r²SCAN+rVV10 predicts that Al2 C1 N1 Ti4 (P-3m1, no. 164) (-1.5% biaxial strain in the (0001) plane, other dimensions held) has a mean density of states in a window of roughly ±0.2 eV centred on EF of 0.411 states/eV per atom.
SevenNet-l3i5 (machine-learned potential) predicts that Cr3 Ni1 Sb4 (P-3m1, no. 164) has an average volume per atom of 20.0 Å^3/atom.